DFT results

[DFT (PBE)] Pt in Fm-3m: Drude plasma energy ħω_p averaged over directions = 8.482 eV, ρ_0λ averaged over transport directions = 3.596 10⁻¹⁶ Ω m² [expt.: plasma energy = 5.15 eV (fcc, optical)]
[DFT (PBE)] SnSi2CGe2 in Imm2, No. 44: formation energy per atom = 0.38 eV/atom
[DFT (PBEsol)] TaCu in R-3m, No. 166: volume per atom = 15.0 Å^3/atom
[vdW-DF-cx] TaPO5 in P4/nmm, No. 129, (100) surface, slab thickness = 12.9 Å (remark: doubtful: it includes the strain energy of another functional's geometry): surface energy = 1.52 J m⁻²